{"formula": "monoclinic indium titanium oxide In2Ti2O7", "sg": "C2/m", "xc": "r2SCAN", "formation energy [eV atom⁻¹]": -2.65}
{"formula": "Cu3AgCd2Sn2Se8", "sg": "C2", "xc": "PBEsol", "mean bond length at the Cu site for 4-fold coordination [Å]": 2.398, "mean bond length at the Ag site for 4-fold coordination [Å]": 2.579}
{"formula": "cubic cesium potassium nickel fluoride Cs2KNiF6", "sg": "Fm-3m", "case": "(110) surface plane, 6.3 Å film", "xc": "PBEsol", "electron affinity [eV]": 4.31}
{"formula": "AgSbS2", "sg": "Pnma", "case": "(100) surface, 12.4 Å film", "xc": "optPBE-vdW", "valence band maximum below the vacuum level [eV]": 5.68}
{"formula": "HfRhCuZn", "sg": "F-43m", "case": "(110) surface, 6.6 Å film", "xc": "HSE06", "near-Fermi-level density of states (DOS, window half-width ≈ 0.2 eV) [states/eV per atom]": 0.569}
{"formula": "In6PAs4Sb", "sg": "P3m1", "case": "neutral As vacancy (site 2 of 4), 36-atom cell, from the pure elements", "xc": "LDA", "remark": "doubtful: it includes the strain energy of another functional's geometry", "formation enthalpy [eV]": 2.64}
{"formula": "orthorhombic intermetallic RuRhAl12", "sg": "Amm2", "xc": "PBEsol", "near-Fermi-level density of states (DOS, window half-width ≈ 0.4 eV) [states/eV per atom]": 0.325}
{"formula": "monoclinic As12 Ge1 In11 Rb12", "sg": "Cm", "xc": "r2SCAN", "lattice constant a [Å]": 18.02, "unit-cell edge length b [Å]": 13.37, "length of lattice vector c [Å]": 11.31}